First-principles data

* NbP (space group I41md), (110) surface, 5.9 Å film: DFT-r2SCAN average nearest-neighbor distance ⟨d_NN⟩ 2.459 angstrom, film thickness (nucleus to nucleus) 4.837 angstrom, shortest interatomic distance 2.368 angstrom
* VNbTa2O10 (space group Pm, no. 6): DFT-PBEsol average distance d_avg from Nb to the 6 nearest atoms 1.982 angstrom, average distance d_avg from V to the 6 nearest atoms 1.945 angstrom
* L12 Zn3Ti, (111) surface, 8.9 Å thick film: DFT-PBEsol average nearest-neighbor distance ⟨d_NN⟩ 2.612 angstrom, film thickness (nucleus to nucleus) 6.832 angstrom, shortest interatomic distance 2.596 angstrom
* WIr2 (space group Fd-3m): DFT-PBEsol average DOS within approximately ±0.4 eV of the Fermi level 1.137 states/eV per atom